According to r2SCAN, an O atom (neighbours Ga at 1.87 Å (which has 4 O), In at 2.15 Å (5 O), In at 2.19 Å (5 O); 2.86 Å from the defect) at an O vacancy (charge 0; the missing O was bonded to 3 In; nearest metals In at 1.8 Å, In at 2.3 Å, In at 2.3 Å, Ga at 3.6 Å and Zn at 3.6 Å) in InGaZnO4 in a low-density amorphous state at 5.53 g/cm³ (remark: not checked against measurements; a learned potential made the glass; with the core hole its sign may differ) has an initial-state oxygen 1s core-electron binding energy minus its mean value in the film without defects of -0.18 eV and a ΔE_B(O 1s, initial state) with respect to the same site in the defect-free cell of 0.60 eV.